First-principles data

compound; space group; system; method; result
CSi5; P3m1; +0.8% isotropic strain within the (0001) plane; DFT (r2SCAN); "DOS within ~0.2 eV of E_F 0.049 states/eV per atom; total energy per atom referenced to zero strain 1.411 meV per atom; average in-plane stress (σ_xx + σ_yy)/2 (tensile > 0) 1.743 GPa"
Cu4Hg; I4/m; -; WC; DOS within ~0.2 eV of E_F 0.274 states/eV per atom
GeV3; P4/mmm; -; HISS; "DOS within ~0.2 eV of E_F 0.690 states/eV per atom; average electron speed at the Fermi level 3.233 10⁵ m/s"
AuSc3Si2Y3; P-62m; -; DFT (r2SCAN); DOS within ~0.2 eV of E_F 1.432 states/eV per atom
InB2P3; P3m1; -; hybrid DFT (HSE06); DOS within ~0.2 eV of E_F 0.163 states/eV per atom
TiHfGaAl; Pmmm; on the lattice of TiNbGaAl; hybrid DFT (HSE06); "DOS within ~0.2 eV of E_F 0.473 states/eV per atom; average electron speed at the Fermi level 6.040 10⁵ m/s"
CuInPtTi; F-43m; at the lattice parameters of TiNiCuIn; DFT-LDA; "DOS within ~0.2 eV of E_F 0.359 states/eV per atom; average electron speed at the Fermi level 2.856 10⁵ m/s"
Ni2Re; Cmcm; -; DFT (PBEsol); "DOS within ~0.2 eV of E_F 0.745 states/eV per atom; Hill shear modulus 117.8 GPa; VRH Young's modulus 312.4 GPa; ν_VRH 0.326; polycrystalline P-wave velocity 5.627 km s⁻¹; aggregate shear-wave velocity V_S 2.860 km s⁻¹"
Tl2Zn; I4/mcm; at the lattice parameters of ZnIn2; DFT-LDA; DOS within ~0.2 eV of E_F 0.353 states/eV per atom
AgPdSn; Amm2; at the lattice parameters of AgInSn; DFT (r2SCAN); "DOS within ~0.2 eV of E_F 0.375 states/eV per atom; average electron speed at the Fermi level 7.863 10⁵ m/s; Drude plasma energy ħω_p averaged over directions 5.829 eV; ρ_0λ averaged over transport directions 13.57 10⁻¹⁶ Ω m²"
Cu3Pt; C2/m; at the lattice parameters of PtAu3; N12; "DOS within ~0.2 eV of E_F 0.411 states/eV per atom; average electron speed at the Fermi level 6.528 10⁵ m/s"
Ag2GaO4Tl; P-3m1; -; MS-B86bl; DOS within ~0.2 eV of E_F 0.224 states/eV per atom
CaPt2Y; P4/mmm; under uniaxial strain of +1.5% in the [001] direction; MS0; "DOS within ~0.2 eV of E_F 0.432 states/eV per atom; total energy per atom referenced to zero strain 1.536 meV per atom; axial stress under uniaxial loading (tensile positive) 1.353 GPa"
C2Si3; Cm; -1.6% isotropic strain within the (001) plane; DFT (r2SCAN); "DOS within ~0.2 eV of E_F 0.129 states/eV per atom; total energy per atom referenced to zero strain 5.684 meV per atom; average in-plane stress (σ_xx + σ_yy)/2 (tensile > 0) -4.865 GPa"
Cd4BiTeSBr; I-4m2; on the lattice of Ca4BiTeSBr; DFT (PBEsol); DOS within ~0.2 eV of E_F 0.391 states/eV per atom
MgSnZnZr; Pmmm; -; DFT (PBEsol); "DOS within ~0.2 eV of E_F 0.357 states/eV per atom; average electron speed at the Fermi level 6.363 10⁵ m/s; Hill shear modulus 56.90 GPa; VRH Young's modulus 140.2 GPa; Drude plasma energy ħω_p averaged over directions 4.945 eV; ρ_0λ averaged over transport directions 15.99 10⁻¹⁶ Ω m²"